DFT results

BPSG with an atomic ratio B:P:Si = 3:2:14 (modeled as Si28B6P4O75), reaction B-O + NH3 → B-NH2 + H-O of one molecule with one B-O bond, at one 1.35 Å bond picked as typical, with the attacked B bonded to 3 O, and the leaving O to 1 B and 1 Si at an angle of 149° to the bond, in the product; r2SCAN+rVV10 (remark: the glass is a bond-switching model); Bader charge of the attacked B 2.39 e; Bader charge of the leaving O -1.50 e; Bader charge of the molecule's N -1.65 e; Bader charge of the transferred H 0.71 e